{"compound": "monoclinic Co2Ni2SiGe", "space_group": "Pm", "method": "PBE", "total magnetic moment per atom [μB per atom]": 0.16}
{"compound": "orthorhombic Na2Ni2F7", "space_group": "Imma", "method": "r2SCAN", "total magnetic moment per atom [μB per atom]": 0.09}